compound, symmetry, functional, remark, mixing energy relative to LiSn2Cl5 and LiPb2Cl5 in the P1 structure [meV per atom]
Li2Sn3PbCl10, No. 1, MACE-MPA-0 (machine-learned potential), doubtful: the cell and its end members may not have kept one structure, 0.075